intermetallic ScTiRuIr (space group F-43m) / r2SCAN, with independent particles / film's extinction coefficient k at 365 nm: 3.16 / film's refractive index n at 365 nm: 3.60
CdTi3O7 (cadmium titanium oxide) (space group Cc) / DFT-HSE06 / calculated least direct gap: 4.46 eV / calculated band gap with spin-orbit coupling: 4.44 eV / density: 5.05 g/cm³ / energy above competing phases: 61 meV/atom
Rb4Pt (space group Cmcm) / r2SCAN+rVV10, from the Fermi surface / mean plasma frequency: 2.68 eV
BCu3K4O5 (space group P21/m), temperature: 300 / r2SCAN+U / lattice thermal conductivity in its best direction at 300 K by the Boltzmann equation in r2SCAN+U: 0.96 W/(m K) / mean lattice thermal conductivity with one isotope of each element at 300 K by the Boltzmann equation in r2SCAN+U: 0.88 W/(m K) / share of the heat-carrying phonons' scattering that is by four-phonon collisions at 300 K by the Boltzmann equation in r2SCAN+U: 24.6 % / free path beyond which half of the heat is carried at 300 K by the Boltzmann equation in r2SCAN+U: 9.8 nm / lattice thermal conductivity along a at 300 K by the Boltzmann equation in r2SCAN+U: 0.79 W/(m K) / lattice thermal conductivity along b at 300 K by the Boltzmann equation in r2SCAN+U: 0.90 W/(m K)